1. Ta (Fm-3m): MACE-MPA-0 (machine-learned potential) E − E(P42/mnm) 224.9 meV per atom
2. VS2 (Pbcn): LDA (remark: doubtful: it includes the strain energy of another functional's geometry) E − E(P42/mnm) -66.46 meV per atom
3. rock-salt ZnO (Fm-3m): LDA E − E(P42/mnm) -52.28 meV per atom